First-principles data

According to r2SCAN, the 24 Zn atoms in non-crystalline In–Ga–Zn oxide with [In]:[Ga]:[Zn] = 1:3:2 (quenched sample no. 1, free of defects) (remark: not checked against measurements; a learned potential made the glass) has an average initial-state Zn 1s binding energy shift of the 19 atoms coordinated by 4 O, relative to the average over all Zn atoms of 0.03 eV and an average initial-state Zn 1s binding energy shift of the 5 atoms coordinated by 5 O, relative to the average over all Zn atoms of -0.11 eV.
According to r2SCAN, the 24 Zn atoms in non-crystalline In–Ga–Zn oxide with [In]:[Ga]:[Zn] = 5:1:3 (quenched sample no. 3, free of defects) (remark: not checked against measurements; a learned potential made the glass) has an average initial-state Zn 1s binding energy shift of the 20 atoms coordinated by 4 O, relative to the average over all Zn atoms of 0.05 eV and an average initial-state Zn 1s binding energy shift of the 4 atoms coordinated by 5 O, relative to the average over all Zn atoms of -0.24 eV.
At the r2SCAN level, the 36 Zn atoms in non-crystalline In–Ga–Zn oxide with [In]:[Ga]:[Zn] = 1:1:2 (quenched sample no. 5, free of defects) (remark: not checked against measurements; a learned potential made the glass) shows an average initial-state Zn 1s binding energy shift of the 31 atoms coordinated by 4 O, relative to the average over all Zn atoms of -0.01 eV and an average initial-state Zn 1s binding energy shift of the 4 atoms coordinated by 5 O, relative to the average over all Zn atoms of -0.04 eV.